First-principles data

When a substitutional cerium impurity at the hafnium site (Ce(Hf)) in HfZrO4 [Cmmm, no. 65] is calculated with DD-RSH-CAM (remark: this charge state isn't settled), the closest cerium–oxygen distance, charge state -1 is 2.28 Å, the distance of the Ce atom from the lattice site, charge -1 is 0.00 Å, the closest cerium–oxygen distance, charge state -2 is 2.22 Å and the distance of the Ce atom from the lattice site, charge -2 is 0.06 Å. We ran DD-RSH-CAM on Ce on Al's site in YAG (Y3Al5O12) [Ia-3d] (on the 16a site with 6 O neighbours at a mean 1.92 Å) and found that its closest cerium–oxygen distance, charge state +1 is 2.17 Å, its distance of the Ce atom from the lattice site, charge +1 is 0.00 Å, its closest cerium–oxygen distance, charge state 0 is 2.27 Å, its distance of the Ce atom from the lattice site, charge 0 is 0.00 Å, its closest cerium–oxygen distance, charge state -1 is 2.27 Å and its distance of the Ce atom from the lattice site, charge -1 is 0.08 Å.